First-principles data

We ran PBEsol on Hf2V2SiGe (space group Cmcm) (remark: doubtful: it relaxed to a cell whose proportions differ from the given one's by over 8%) and found that its calculated band gap is 0.0 eV. When Ga on the Co site in Ba2CoZnN (space group P4/mmm) (1 in 6) is calculated with r2SCAN, the density of states within about 0.4 eV of the Fermi level is 0.604 states/eV per atom. When neutral antisite Mg on the Si sublattice in Mg2Rh2Si (space group P4/mbm) (40-atom cell, from the pure elements) is calculated with BEEF-vdW (remark: doubtful: it includes the strain energy of another functional's geometry), the formation energy is 1.2 eV. When SrCa5Zn4Ga2 (space group P3m1) is calculated with MACE-MPA-0 (machine-learned potential), the shear modulus (Hill average) is 22.17 GPa, the Young's modulus (Hill average) is 53.25 GPa, the highest zone-centre vibration of the computed cell is 165.4 cm⁻¹, the energy of mixing from Ca3Zn2Ga and Sr3Zn2Ga in the P-3m1 structure is 8.676 meV/atom, the Poisson's ratio (Hill average) is 0.201 and the longitudinal speed of sound in a polycrystal is 4.007 km/s. When a neutral Se vacancy defect (site 2 of 4) in Hf4SSe4Te3 (space group P1) (24-atom cell) is calculated with HSE06+D3(BJ), the density of states within about 0.4 eV of the Fermi level is 0.224 states/eV per atom. We ran HSE06 on I on the Te site (site 1 of 3) in Hg6SeTe5 (space group P2) (1 in 10) and found that its calculated widest gap near the Fermi level is 0.533 eV and its calculated gap between filled and empty levels is 0.000 eV. When LiCa2Y3S6 (space group C2/m) is calculated with HSE06, the volume is 21 Å³ per atom. When neutral antisite Se on the Cr sublattice (site 1 of 3) in TlCr5Se8 (space group C2/m) (28-atom cell, from the pure elements) is calculated with MACE-MPA-0 (machine-learned potential), the formation energy is 2.4 eV.